NbNi3Ge2 (P63/mmc) by MS2 => near-Fermi-level density of states (DOS, window half-width ≈ 0.4 eV) 0.611 states/eV per atom
SiSn (I-4), +1.6% equibiaxial strain in (001), other strain components zero by SevenNet-l3i5 (machine-learned potential) => E_strain 5.037 meV atom⁻¹, mean in-plane stress σ_∥ (positive = tensile) 1.770 GPa
C14H10 (P21), at 2 GPa by PBEsol+D3(BJ) => hole effective mass (harmonic mean over directions) 1.847 m0
Ti4Si5Ge3 (Cm) by HSE06 => heat of formation -0.51 eV atom⁻¹
ReFe4Co4Ni (P4mm) by PBEsol => largest atomic spin magnetic moment 2.673 Bohr magnetons
triclinic double perovskite Sr2MgMoO6 by HSE06 => strong-absorption edge at α = 10 × 10⁴ cm⁻¹ 4.137 eV, optical reflectivity at a wavelength of 589 nm 14.27 %, refractive index at a wavelength of 589 nm 2.214, extinction coefficient k at 589 nm 0.000, refractive index at a wavelength of 193 nm 1.487, extinction coefficient k at 193 nm 0.867
COS (R3m), +1% (10-10) biaxial strain by rVV10 => mean atomic volume 20.5 A^3/atom
Cu2NiMoO6 (R3), with the lattice vectors of Mn2NiMoO6 by optB88-vdW => total magnetic moment per atom 0.14 μB per atom
MoWIr2Co4 (Amm2) by PBEsol+DMFT => long-time d-shell moment in the paramagnet (maximum over sites) 0.325 Bohr magnetons, max. d-shell μ_inst 1.763 Bohr magnetons, quasiparticle mass enhancement factor m*/m_b 1.471
BaYb2NiO5 (Immm), under uniaxial strain of +0.75% in the [001] direction by HLE17 (remark: 4f moments left out) => total magnetic moment per atom 0.22 μB per atom
Ru3Ag2Co7 (P3m1) by PBEsol => heat of formation 0.22 eV atom⁻¹
Li5AgSe4 (C2/m) by r²SCAN => theoretical bandgap 0.00 eV
Ti4CoAg (P4/mmm) by WC => mean atomic volume 15.3 A^3/atom
LaOs2Cd2C (P4/mmm) by OFR2 => theoretical bandgap 0.00 eV
NaGaCr2O8 (C2/m) by PET-MAD-S 1.6+D3(BJ) (machine-learned potential) => mean atomic volume 12.8 A^3/atom
RuPt4NiSi4 (Amm2), under uniaxial strain of +1% in the [100] direction by HSE06 => theoretical bandgap 0.00 eV
Ba2Zn2PAsO (Cm) by HSE06 => unit-cell parameter a 12.14 Å, b lattice parameter 4.080 Å, unit cell dimension c 7.430 Å, volumetric mass density 5.634 g cm⁻³, average nearest-neighbor distance 2.391 Å, lattice parameter β (conventional cell) 122.3 °
V2Fe3Co (P63/mmc) by MACE-MPA-0 (machine-learned potential) => incompressibility 137 GPa
YRu2Cd3 (P6/mmm), at p = 15 GPa by HSE06 => theoretical bandgap 0.00 eV
Hf4ZrTiN4O6 (Cm), at 2 GPa by PBEsol => strong-absorption edge at α = 10 × 10⁴ cm⁻¹ 2.622 eV, optical reflectivity at a wavelength of 589 nm 22.34 %, refractive index at a wavelength of 589 nm 2.792, extinction coefficient k at 589 nm 0.000, refractive index at a wavelength of 193 nm 2.348, extinction coefficient k at 193 nm 1.395
SrP (C2/m) by MS-PBEl => near-Fermi-level density of states (DOS, window half-width ≈ 0.2 eV) 0.489 states/eV per atom
B2 NiMn, under uniaxial strain of +1% in the [001] direction by r²SCAN => total magnetic moment per atom 2.41 μB per atom
CsCaSbCl6 (P312) by optB88-vdW => heat of formation -1.89 eV atom⁻¹
Zr2SnC MAX phase by LDA => near-Fermi-level density of states (DOS, window half-width ≈ 0.2 eV) 0.382 states/eV per atom
BaCuO6I (P-31c) by PBEsol => energy per atom referenced to the P312 atomic arrangement -0.289 meV atom⁻¹
TiPt2Al (P4/mmm), -2% (001) biaxial strain by r²SCAN (remark: without LO-TO splitting) => highest-frequency Γ mode without LO–TO splitting 360 cm^-1
BaSrSb2O6 (Cm) by MACE-MPA-0 (machine-learned potential) => mean atomic volume 15.4 A^3/atom
MgHg3Se3Te (P3m1), -1.5% (11-20) biaxial strain by MS0 => E_strain 2.840 meV atom⁻¹, mean in-plane stress σ_∥ (positive = tensile) -0.996 GPa
CoCr2TiSe6 (R3) by MS0 => near-Fermi-level density of states (DOS, window half-width ≈ 0.2 eV) 0.264 states/eV per atom, spin polarization ratio near the Fermi energy -99.00 %, largest atomic spin magnetic moment 2.921 Bohr magnetons
Ba2SiO2S2 (P21/m) by r²SCAN => volumetric mass density 4.287 g cm⁻³, average nearest-neighbor distance 2.099 Å, unit-cell parameter a 6.562 Å, b lattice parameter 6.145 Å, unit cell dimension c 8.068 Å, lattice parameter β (conventional cell) 108.2 °
SnGe3Se3Te (Pm), +1.12% shear deformation between [010] and [100] by GW (G₀W₀@PBE) => theoretical bandgap 0.79 eV
Ba2In5Al3 (P-4m2), -0.75% (001) biaxial strain by r²SCAN (remark: doubtful) => near-Fermi-level density of states (DOS, window half-width ≈ 0.2 eV) 0.246 states/eV per atom